Simulation summary

- NiAs-type magnesium telluride (P63/mmc), Sr-for-Mg substitution, 1 out of 24: LAK (remark: doubtful: it includes the strain energy of another functional's geometry) substitution energy -1.45 eV
- SnMgCs2 (Cmcm): PBEsol+D3 energy of formation -0.20 eV/atom
- TaAu2Cu (P4mm), (110) surface, 10.1 Å film: MS-PBEl calculated band gap 0.00 eV
- Cu3Ni8 (C2/m): r2SCAN energy of formation 0.05 eV/atom
- Sc5Bi4Te (I4/m): MACE-MPA-0 (machine-learned potential) shear modulus (Hill average) 36.73 GPa, Young's modulus (Hill average) 91.44 GPa, elastic constant C11 123.9 GPa, elastic constant C12 32.59 GPa, elastic constant C13 22.27 GPa, elastic constant C33 135.0 GPa
- (001) Zr8CN2 surface (C2/m), 9.7 Å thick film: HSE06 calculated band gap 0.00 eV
- H6AlO4I (C2/c), Ge-for-Al substitution, 1 out of 4: LDA (remark: doubtful: it includes the strain energy of another functional's geometry) substitution energy 6.20 eV
- V2Al3 (P4/m), (100) surface, 9.0 Å film: r2SCAN surface energy 2.24 J/m2